Calculated properties

When gaseous CuCl(thf) (name: chloro(tetrahydrofuran)copper) is calculated with ωB97M-V//ωB97X-D3(BJ) (remark: not checked against measurements), the adiabatic electron affinity (AEA) with the anion as a loose complex of fragments is 0.21 eV and the vertical detachment energy of the anion (weakly bound fragments) is 1.65 eV.
When an Cu atom dissolved interstitially in amorphous Al3O3N (ground-state site in each structural model, averaged over models) is calculated with DD-PBE0 on r2SCAN geometries (remark: not checked against measurements; a learned potential made the glass; a charge between them is left out, as it didn't stay on the guest), the (-/+) level relative to the valence band maximum is 4.52 eV.